Computed values

formula; system; functional; remark; log10 A (s⁻¹) for desorption of the gaseous product at 250 °C; log10(k_des/s⁻¹) of the gaseous product at 250 °C
H-terminated Si0.5Ge0.5(100)-(2×1) (one H per dimer atom); reaction Ge-H* + GeH4 → Ge-GeH3* + H2, surface cell area 1.22 nm², p = 10 Pa; transition-state theory on r2SCAN+rVV10; "not checked against measurements; one random arrangement of the alloy"; 10.3; 11.1